Calculated properties

La<sub>2</sub>O<sub>3</sub> (P-3m1, No. 164), A-type structure, in tension along [0001], other stresses relaxed by r²SCAN → effective elastic modulus of the slowest sound wave at tensile strain ε = 15% 2.1 GPa